Simulation summary

## the aqueous cleavage of the Zr-N bond of ZrF3-NHZr(OH)3 (a cluster model of the oxidised surface of a nitride of Zr) by acid hydrolysis with H3O⁺, 3 further explicit waters, etchant at 1 mol/L, hydrolysis
ωB97M-V/SMD//B3LYP-D4 results
remark: this method missed its lab check; includes the metal's uptake of water; the metal may hold too few waters; forms with a further bridge, which can be much lower, were left out
electronic energy of the transition state relative to the separated reactants (Zr-N breaks and H transfer): -204.0 kJ/mol

## peracetic acid oxidation of the Ge–Ge bond of the Ge model cluster Ge(GeH<sub>3</sub>)<sub>2</sub>(OH)–GeH<sub>3</sub> in water, concerted oxidation with 3 additional explicit waters, etchant concentration 1 mol L⁻¹
ωB97M-V/SMD//B3LYP-D4 results
remark: this method missed its lab check
electronic energy of the transition state relative to the separated reactants (2 Ge-O bonds form, Ge-Ge breaks, O-O breaks and H transfer): 60.6 kJ/mol